Simulation summary

r2SCAN with a full core hole predicts that an O atom (neighbours Zn at 1.97 Å (which has 4 O), Zn at 2.05 Å (4 O), Zn at 2.06 Å (5 O), In at 2.09 Å (5 O)) in glassy InGaZnO4 (quenched, defect-free, sample ID 1, 1 eV broadening applied, energy calibrant: measured ZnO peak) (remark: not checked against measurements; a learned potential made the glass) has a maximum cross-section σ_max of the 1st of 3 O K-edge absorption peaks of 1.26 Mb, a σ_peak (O K-edge, 2nd of 3 peaks) of 0.89 Mb and an O K-edge XANES peak cross-section (peak 3 of 3) of 0.45 Mb.